DFT results

Within r2SCAN, NiAgCu₃Al₂ (Cm, #8) (remark: doubtful: the cell and its end members may not have kept one structure) is found to have a mixing energy relative to Ag₂Cu₃Al₂ and Ni₂Cu₃Al₂ in the C2/m structure of 19.86 meV/atom.